1. free-standing (100) slab of polar orthorhombic (Pca21) Hf₀.₅Zr₀.₅O₂ with 3 cation layers, adsorbate-free, polar axis c, Hf and Zr ordered in alternate layers, +/− faces defined by the as-cleaved polarization: r²SCAN+rVV10 (remark: not checked against measurements; the film left that phase as it relaxed, and what it became depends on the search) average cation Bader charge in cation layer 1 (counted from the positive polar surface) 2.59 e, average cation Bader charge in cation layer 2 (counted from the positive polar surface) 2.65 e, average cation Bader charge in cation layer 3 (counted from the positive polar surface) 2.59 e
2. T-phase (P42/nmc) ZrO₂ (112) film with 8 layers of metal ions and vacuum on both sides, orientation given for a 3.6 × 3.6 × 5.2 Å bulk cell, each surface carrying 3 adsorbed HCl per 37 Å²: r²SCAN+rVV10 (remark: not checked against measurements; it may have no barrier to the lower form; only metastable) mean Bader charge of the cations in cation layer 1, counted inward from the surface and averaged over the two faces 2.64 e, mean Bader charge of the cations in cation layer 2, counted inward from the surface and averaged over the two faces 2.67 e, mean Bader charge of the cations in cation layer 3, counted inward from the surface and averaged over the two faces 2.68 e, mean Bader charge of the cations in cation layer 4, counted inward from the surface and averaged over the two faces 2.68 e
3. free-standing (011) slab of polar orthorhombic (Pca21) HfO₂ with 8 cation layers, c as polar axis, N and F replacing O on the (+) and (−) surfaces respectively, 1 each per 37 Å² cell: r²SCAN+rVV10 (remark: not checked against measurements) average cation Bader charge in cation layer 1 (counted from the positive polar surface) 2.52 e, average cation Bader charge in cation layer 2 (counted from the positive polar surface) 2.61 e, average cation Bader charge in cation layer 3 (counted from the positive polar surface) 2.64 e, average cation Bader charge in cation layer 4 (counted from the positive polar surface) 2.65 e, average cation Bader charge in cation layer 5 (counted from the positive polar surface) 2.66 e, average cation Bader charge in cation layer 6 (counted from the positive polar surface) 2.66 e